Calculated properties

Compound & Symmetry & Case & measured & Method & Remark & Calculated band gap [eV] \\
\hline
Li2SiSO6 & R3, No. 146 & - & - & GGA-PBEsol & - & 4.7 \\
MoCuO4-III & - & +2% (001) biaxial strain & - & HSE & - & 2.7 \\
Sn2Te3 & R-3m, No. 166 & keeping the Pt2Te3 lattice & - & HSEsol & - & 0.0 \\
Ni2Au3Ca & P6/mmm, No. 191 & keeping the BaAu3Ni2 lattice & - & r2SCAN+rVV10 & - & 0.0 \\
CdMgSSe & R3m, No. 160 & - & - & OFR2 & - & 1.4 \\
CdSnPb2Te4 & R-3m, No. 166 & - & - & evGW0@r2SCAN & - & 0.4 \\
NbRb3O4 & I-42m, No. 121 & - & - & AM05 & - & 3.4 \\
Cd6Se4TeS & C222, No. 21 & - & - & TPSSh & - & 1.3 \\
Sn2AuNi3 & P63/mmc, No. 194 & +1.5% (0001) biaxial strain & - & GGA-PBEsol & - & 0.0 \\
CuPt5Si & P4/mmm, No. 123 & - & - & HISS+SOC & - & 0.0 \\
AlNb5HfN7 & I4mm, No. 107 & - & - & r²SCAN & - & 0.0 \\
FeCaAs2O6 & R3, No. 146 & - & - & DFT-LDA & doubtful: the gap is so narrow that the bands may be crossed or inverted & 0.0 \\
LiCa2AgCl6 & R3 & at 2 GPa & - & HSE & - & 5.4 \\
Ga4CaO7 & C2/c, No. 15 & +1.5% [010] uniaxial strain & - & HSE & - & 4.4 \\
ZnCr3 & Cmmm, No. 65 & keeping the Cr3Cu lattice & - & r²SCAN & - & 0.0 \\
AlV4Mo5 & P4/mmm & - & - & OFR2 & - & 0.0 \\
CuOF & C2/m & - & - & HSE06+D3(BJ) & - & 0.0 \\
Ni2AuAgPb4 & P2/m & on the lattice of Ni2AuAgSn4 & - & r2SCAN+rVV10 & - & 0.0 \\
CuO & R3m, No. 160 & - & - & rMGGAC & - & 0.0 \\
GaTa6Si & P-6m2, No. 187 & - & - & HSE & - & 0.0 \\
51R-SiC & - & - & SiC (4H, P63mc): band gap 3.23 eV (indirect) & GGA-PBEsol & - & 1.9 \\
Al5P2As2Sb & R3m, No. 160 & - & - & HSEsol & - & 0.9 \\
Cu4Y3Ge4 & Immm, No. 71 & +3% [001] uniaxial strain & - & MS-PBEl & - & 0.0 \\
LiC2N3 & Cmcm, No. 63 & - & - & r2SCAN+D3(BJ) & - & 4.4 \\
Sr4As2ClBr & P2/m, No. 10 & P2/m-type order, 46% pairs of dissimilar atoms & - & HSE & - & 2.1 \\
In2MgSe2Te2 & C2, No. 5 & -2.4% (001) biaxial strain & - & HSE & - & 1.8 \\
ZrSn2S4Te2 & P-3m1, No. 164 & pressure: 8 GPa & - & HSE & - & 0.0 \\
HfMn2As2 & I4/mmm & on the lattice of HfMn2P2 & - & rSCAN & - & 0.0 \\
TiNbRh6Ga4 & Cmmm & - & - & HISS+SOC & - & 0.0 \\
Si2HCl5 & P21/c, No. 14 & +1.2% [001] uniaxial strain & - & PBE0 & - & 6.9 \\
GaSe & I4/mmm, No. 139 & - & GaSe (hexagonal layered): band gap 2.03 eV (direct) & r²SCAN & - & 0.0 \\
ordered Zr0.5Ti0.5Si & Pmm2, No. 25 & pressure: 9 GPa & - & r²SCAN & - & 0.0 \\